DFT-r2SCAN predicts that a nearest-neighbor Hf_Al–Mg_Al pair in alpha-aluminum oxide [#167] (charge 0) (remark: such values missed their lab check, which had only other elements) has an initial-state Al 2p binding-energy shift from the perfect crystal (one atom 2.7 Å from the defect's centre) of -0.14 eV, an initial-state Al 2p binding-energy shift from the perfect crystal (one atom 2.9 Å from the defect's centre) of 0.12 eV and an initial-state Al 2p binding-energy shift from the perfect crystal (mean over 2 atoms 3.6 Å from the defect's centre) of -0.14 eV.

r2SCAN+rVV10 predicts that F-adsorbed Cu(100) (θ = 7.9 F/nm², initially adsorbate-free surface) (1.01 nm² cell) (remark: from a provisional projection) has a mean F-Cu ICOHP (added F bonded to 2 Cu) of -1.69 eV and a mean F-Cu bond order ICOBI (added F bonded to 2 Cu) of 0.18.

r2SCAN molecular dynamics gives the S knock-on in tungsten disulphide (2H polytype, bonded to 3 W, 150-atom cell at 0 K, at r2SCAN+rVV10's lattice) (remark: not checked against measurements) a mean threshold displacement energy (for any lasting damage, over 6 random directions) of 21.7 eV and a mean threshold displacement energy (for a Frenkel pair, not necessarily of the struck atom, over 6 random directions) of 21.7 eV.

LDA + Landauer transport predicts that Mo substituting for Ni at the (101) twin boundary in MnP-type NiSi (1.98 solute atoms per nm²) (remark: the same calculation in r2SCAN missed its lab check on pure metals' clean boundaries; a lower structure may exist; the solute changed the boundary's structure; what a magnetic solute adds depends strongly on the functional; the functionals differ on the solute's moment; may not be converged; its magnetic state is unsure) has a specific resistance added to the clean boundary's of 0.5 fΩ m², a specific resistance of 2.08 fΩ m², a mean electron reflection probability of 56.9 % and a Landauer conductance per area of 0.2738 ×10¹⁵ S/m².

DFT-r2SCAN predicts that C-doped GaAlAs2 (P-4m2, 6.25% of Al sites substituted, 6.8×10²⁰ cm⁻³) (ordered alloy, periodic array of neutral dopants, at the undoped r2SCAN lattice, site symmetry -42m) (remark: not checked against measurements) has a mean nearest-neighbor distance of C of 2.172 Å, a displacement of C from the lattice site of 0.00 Å, a magnetic moment per dopant of 0.87 μB and a mean nearest-neighbor distance of the replaced atom in the undoped host of 2.454 Å.

DFT-PBEsol gives the point defect Co_Ge in zinc-blende GeSi [#216] (ordered model, neutral, 1 unpaired electron) (remark: rough, as its electronic state depends on the k-points) a distance from Co to Si (the nearest Si) of 2.21 Å, a stretching force constant between Co and Si (the nearest Si) of 8.8 eV/Å², a distance from Co to Si (the 2nd to 4th nearest Si) of 2.22 Å and a stretching force constant between Co and Si (the 2nd to 4th nearest Si) of 7.9 eV/Å².

HSE06-D3(BJ) on r2SCAN+rVV10 geometries gives an individual C atom on a suspended single-layer h-BN membrane with an isolated boron monovacancy (remark: r2SCAN+rVV10 missed the one such barrier measured; partly strain, at r2SCAN+rVV10's lattice constant) an energy relative to an adatom on the pristine sheet (at the transition state for passing through) of -12.77 eV.

DFT-r2SCAN gives interstitial hydrogen near the interface of nitridated SiO2 on 4H-polytype SiC(11-20) (4.9 Å into the amorphous SiO2 from interface 2, bonded to 1 O at charge +1, bonded to 1 Si at charge -1) (remark: one site in one model; its depth differs with its charge; the same calculation in HSE06 missed its lab check) a transition level above valence band of 4H-SiC (+1/-1) of 1.67 eV.

ωB97M-V//r2SCAN+rVV10 predicts that HBr on hydroxylated m-ZrO2 (-111) with 2.3 on-top OH, 2.3 bridging OH and 2.3 co-adsorbed H2O molecules per nm² (coverage 0.75 per nm², reacted: split into Br (on Zr) and H (on O), 1 Br-H bond opened) (remark: not checked against measurements; other products may be lower) has a reactive adsorption energy from the gas (negative if exothermic) of -1.73 eV.

r2SCAN+rVV10 predicts that the reaction Sn* + 4 F* + 2 NH3(g) → Sn vacancy + SnF4(NH3)2(g) at a top Sn atom (originally bonded to 6 F) on (001) facet of SnF4 (1.65 nm² cell) (remark: not checked against measurements) has an overall reaction energy per atom removed of 1.99 eV.

r2SCAN with HSE06 band edges predicts that the point defect Ru_In in cubic InAl3P4 [#215] (an ordered alloy) has a zero phonon line (hole capture at charge 0) of 1.21 eV, a relaxation energy (hole capture at charge 0) of 0.21 eV, a mean phonon energy (hole capture at charge 0) of 37 meV, a lower bound on the Huang Rhys factor (hole capture at charge 0) of 5.7, a classical barrier to nonradiative capture (hole capture at charge 0) of 1.18 eV and an emission width at 300 K (hole capture at charge 0) of 0.26 eV.

DFT-r2SCAN predicts that amorphous NbN with one Nb atom replaced by Ta (mean over sites) (remark: not checked against measurements; a learned potential made the glass) has a substitution energy (against bulk Ta and bulk Nb) of 0.11 eV.